The reaction O(surface) + 2 HF(g) → 2 F(surface) + H2O(g) on fluorinated α-Al$_2$O$_3$(0001) [15.3 bridging F nm⁻², 1.5 O nm⁻² → 2 F each] (lateral cell area of 1.37 nm²) was studied in RPBE//r²SCAN+rVV10 (remark: not checked against measurements; a rebuilt layer, which a real surface needn't reach), where its mean reaction energy (from zero up to this coverage) equals -0.21 eV and its mean reaction energy (from 0.7 per nm² up to this coverage) equals -0.17 eV. Within RPBE//r²SCAN+rVV10, the reaction H(g) → H(surface) on initially clean W(110) after adsorption of 10.6 H atoms per nm² (lateral cell area of 0.85 nm²) (remark: r2SCAN+rVV10 missed its lab check) is found to have a mean reaction energy (from zero up to this coverage) of -2.89 eV. Within HSE06//r²SCAN+rVV10, the reaction 1/2 Cl2(g) → Cl(surface) on Si(111), with one Cl on each top Si atom, after adsorbing 5.2 Cl per nm² (1.15 nm² cell) (remark: r2SCAN+rVV10 missed its lab check on metals; a rebuilt layer, which a real surface needn't reach) is found to have a mean reaction energy (from zero up to this coverage) of -0.90 eV and a mean reaction energy (from 3.5 per nm² up to this coverage) of -1.56 eV. The reaction O(g) → O(surface) on MoS$_2$ nanosheet one layer thick, carrying 2.9 O adatoms per square nanometre (lateral cell area of 1.40 nm²) was studied in r²SCAN+rVV10 (remark: not checked against measurements; this coverage is unstable against its neighbours, or a lower structure was missed), where its mean reaction energy (from zero up to this coverage) equals -3.35 eV. Within r²SCAN+rVV10, the reaction HBr(g) → Br(surface) + 1/2 H2(g) on initially clean Ag(100) after adsorption of 3.0 Br atoms per nm² (lateral cell area of 1.33 nm²) (remark: this method missed its lab check) is found to have a mean reaction energy (from zero up to this coverage) of -1.59 eV. The reaction O(surface) + Br2(g) → 2 Br(surface) + 1/2 O2(g) on (111) surface of cubic bixbyite In$_2$O$_3$, initially clean, after substitution of 2 Br for each of 3.4 O atoms per nm² (lateral cell area of 1.78 nm²) was studied in HSE06//r²SCAN+rVV10 (remark: not checked against measurements; a rebuilt layer, which a real surface needn't reach), where its mean reaction energy (from zero up to this coverage) equals -0.80 eV. The reaction N(surface) + 3 HCl(g) → 3 Cl(surface) + NH3(g) on initially bare β-Si3N4(10-10), after replacing 4.5 N per nm² by 3 Cl each (1.32 nm² cell) was studied in RPA@PBEsol//r²SCAN+rVV10 (remark: not checked against measurements; a rebuilt layer, which a real surface needn't reach), where its mean reaction energy (from zero up to this coverage) equals -3.83 eV. The reaction N(surface) + 3 HCl(g) → 3 Cl(surface) + NH3(g) on initially bare TiN(100), after replacing 2.8 N per nm² by 3 Cl each (0.71 nm² cell) was studied in r²SCAN+rVV10 (remark: not checked against measurements; a rebuilt layer, which a real surface needn't reach), where its mean reaction energy (from zero up to this coverage) equals -3.25 eV and its mean reaction energy (from 1.4 per nm² up to this coverage) equals -2.83 eV. Within r²SCAN+rVV10, the reaction I(g) → I(surface) on initially clean Cu(110) after adsorption of 11.2 I atoms per nm² (lateral cell area of 0.72 nm²) (remark: this method missed its lab check; a rebuilt layer, which a real surface needn't reach) is found to have a mean reaction energy (from zero up to this coverage) of -2.44 eV. The reaction 1/2 Cl2(g) → Cl(surface) on initially bare GaAs(110), after adsorbing 17.7 Cl per nm² (1.35 nm² cell) was studied in r²SCAN+rVV10 (remark: this method missed its lab check on metals; a rebuilt layer, which a real surface needn't reach), where its mean reaction energy (from zero up to this coverage) equals -1.50 eV and its mean reaction energy (from 13.3 per nm² up to this coverage) equals -1.20 eV. Within HSE06//r²SCAN+rVV10, the reaction OH(surface) + 1/2 Br2(g) → Br(surface) + 1/2 O2(g) + 1/2 H2(g) on hydroxylated β-Ga$_2$O$_3$(010) (terminal OH: 5.8 nm⁻², bridging OH: 5.8 nm⁻²) after 11.6 OH → Br substitutions per nm² (lateral cell area of 1.37 nm²) (remark: not checked against measurements; a rebuilt layer, which a real surface needn't reach) is found to have a mean reaction energy (from zero up to this coverage) of 1.99 eV. The reaction 1/2 O2(g) → O(surface) on initially bare Al(110), after adsorbing 2.2 O per nm² (0.90 nm² cell) was studied in RPBE//r²SCAN+rVV10 (remark: r2SCAN+rVV10 missed its lab check), where its mean reaction energy (from zero up to this coverage) equals -3.67 eV and its mean reaction energy (from 1.1 per nm² up to this coverage) equals -3.76 eV.